Computed values

transition-state theory on rev-vdW-DF2//r²SCAN+rVV10 run on amorphous SiO2 with 4.1 OH per 100 Å² of surface, HfCl4 adsorbed on a full inhibitor layer of 1,3-diisopropylimidazol-2-ylidene (bound by IiPr + H* → C9H17N2*; 0.7 per nm²), in-plane cell area 1.45 nm² (remark: not checked against measurements; one patch of a glass that a learned potential made; the slab has a lower form; with estimated vibrations) finished: activation energy for molecular desorption from the Arrhenius equation at 250 °C = 2.12 eV, decadic logarithm of the molecular desorption rate constant in s⁻¹ at 150 °C = -7.3, decadic logarithm of the molecular desorption rate constant in s⁻¹ at 250 °C = -2.5, decadic logarithm of the molecular desorption rate constant in s⁻¹ at 350 °C = 0.8
transition-state theory on r²SCAN+rVV10 run on pristine W(110), MoOF4 adsorbed on a full inhibitor layer of butanethiol (bound by BuSH → C4H9* + S* + ½ H2; 2.7 per nm²), in-plane cell area 1.48 nm² (remark: not checked against measurements; the inhibitors move aside, over an unknown barrier; with estimated vibrations) finished: activation energy for molecular desorption from the Arrhenius equation at 400 °C = 2.81 eV, log10 of the desorption prefactor of the molecularly adsorbed species in s⁻¹ at 400 °C = 18.5, decadic logarithm of the molecular desorption rate constant in s⁻¹ at 250 °C = -8.6, decadic logarithm of the molecular desorption rate constant in s⁻¹ at 400 °C = -2.5, decadic logarithm of the molecular desorption rate constant in s⁻¹ at 550 °C = 1.3